ωB97M-V/SMD//B3LYP-D4 run on the second transition state in the aqueous cleavage of the In-P bond of In(OH)2(H2O)-PH2 (a cluster model of InP) by H2SO4, 3 further explicit waters, etchant at 1 mol/L, its parts already together, a path on which the metal first binds the new group; at this point: 2 H transfers finished: In-P Wiberg bond order (bond to the leaving group) = 0.69, intrinsic atomic orbital partial charge on the central indium atom = 1.40 e, IAO charge on the leaving P = -0.10 e
ωB97M-V/SMD//B3LYP-D4 run on the third transition state in the aqueous oxidation of the In-P bond of In(OH)2(H2O)-PH2 (a cluster model of InP) by H2O2, 3 further explicit waters, etchant at 1 mol/L, multistep oxidation; at this point: In-O forms finished: In-P Wiberg bond order (bond to the leaving group) = 0.74, intrinsic atomic orbital partial charge on the central indium atom = 1.36 e, IAO charge on the leaving P = 0.91 e, WBI(In–O, forming) = 0.07
ωB97M-V/SMD//B3LYP-D4 run on second transition state for cleavage of the In–P bond in the InP cluster model InCl2(H2O)-PH2 by OH⁻ in water, 3 further explicit waters, etchant at 1 mol/L, hydrolysis; at this point: In-P breaks finished: In-P Wiberg bond order (bond to the leaving group) = 0.18, intrinsic atomic orbital partial charge on the central indium atom = 1.27 e, IAO charge on the leaving P = 0.11 e
ωB97M-V/SMD//B3LYP-D4 run on InP model cluster InCl2(H2O)-PH2 at the second intermediate of its indium–phosphorus bond cleavage by H3PO4 in aqueous medium, 3 further explicit waters, etchant at 1 mol/L, a path on which the metal first binds the new group; at this point: with the bond whole and a new group other than water on the metal finished: In-P Wiberg bond order (bond to the leaving group) = 0.49, intrinsic atomic orbital partial charge on the central indium atom = 1.20 e, IAO charge on the leaving P = 0.22 e
ωB97M-V/SMD//B3LYP-D4 run on sixth transition state in the aqueous oxidation of the In-P bond of In(OH)2(H2O)-PH2 (a cluster model of InP) by H2O2, 3 further explicit waters, etchant at 1 mol/L, multistep oxidation; at this point: In-P breaks finished: In-P Wiberg bond order (bond to the leaving group) = 0.09, intrinsic atomic orbital partial charge on the central indium atom = 1.60 e, IAO charge on the leaving P = 0.57 e